Calculated properties

Compound & Case & Method & Remark & Work function [eV] & Work function shift with respect to the unmodified surface [eV] \\
\hline
Cl adsorbed on clean Rh(111), coverage 16.1 nm⁻² & surface unit cell of 0.75 nm² & RPBE//r2SCAN+rVV10 & a rebuilt layer, which a real surface needn't reach; r2SCAN+rVV10 missed its lab check on level shifts; r2SCAN+rVV10's magnetism here may be an artefact & 6.83 & 1.84 \\